Calculated properties

At the BEEF-vdW level, AgHf4N2S (P-6m2, #187) shows a heat of formation of -1.15 eV atom⁻¹.
At the HSE06 level, ordered In0.5Ga0.5Sb0.75As0.25 (P3m1, #156) (-3% isotropic strain within the (0001) plane) shows a density of states within about 0.2 eV of the Fermi energy of 0.033 states/eV per atom, an elastic strain energy of 19.51 meV per atom and an average in-plane stress (tensile positive) of -3.582 GPa.